DFT results

1. RbScGeCl6 in P312: PBEsol lowest ω_opt(Γ) (< 0 if imaginary) 25.21 cm^-1, orientationally averaged electronic relative permittivity εr,∞ 3.263, orientationally averaged refractive index in the long-wavelength limit 1.806, Δn (ne − no) -0.262
2. TiSe in Pnma: HSE06 ΔHf -1.25 eV atom⁻¹; vs expt.: TiSe (phase not stated): formation enthalpy -1.15 eV/atom (298.15 K, provisional value, uncertainty 42 kJ/mol, phase homogeneity range uncertain, calorimetry)